Crystal, Space group, Functional, Result
NdPt2O4, I41/a, "r2SCAN+rVV10, from the Fermi surface", mean plasma frequency 3.00 eV
strontium plumbate (SrPbO3), "R3c, rhombohedral", r2SCAN, ε(0) 22.3
TiWS5, Pmn21, r2SCAN+rVV10, ρ_calc 4.91 g cm⁻³; E_coh per atom 5.12 eV/atom
Na5BaPbBi, "R3m, rhombohedral", r2SCAN+rVV10, ρ_calc 4.68 g cm⁻³; decomposition energy (negative if stable) 54 meV per atom; E_coh per atom 2.12 eV/atom; density of states at the Fermi level 0.00 per eV per atom